Computed values

Compound, Space group, Functional, Result
GeSc4Te4, P21/m, r2SCAN+rVV10, modulus of rigidity (G) 27 GPa; elastic modulus (E) 67 GPa
KV10S4, P4/mmm, r2SCAN, ΔHf -0.67 eV/atom
AlGe2NaP4, Pc, r2SCAN, atomic volume 22.0 Å^3/atom
double perovskite Ca2LuO6Sb, -, HSE06, calculated electronic band gap 5.66 eV